| Compound | Case | Theory | Remark | Core-electron binding energy shift ΔCEBE of Zn 2p from the Zn mean in the defect-free film [eV] |
|---|---|---|---|---|
| amorphous InGaZnO₄ | Zn atom (with a share of the trapped electrons; neighbours O at 1.97, 2.02 and 2.07 Å; nearest metal Zn at 2.38 Å; 2.65 Å from the defect) at interstitial H (charge -1; as a hydroxyl; nearest metals Zn at 2.5 Å, Ga at 2.7 Å, Zn at 2.7 Å, In at 2.8 Å and Zn at 2.8 Å) | r2SCAN ΔSCF | not checked against measurements; a learned potential made the glass; metals trap two of the electrons, and in HSE06 such forms are almost never as stable as charge +1; includes a lasting rearrangement of the glass; without the cell's charged background, about 0.2 eV higher per unit of positive charge | 0.18 |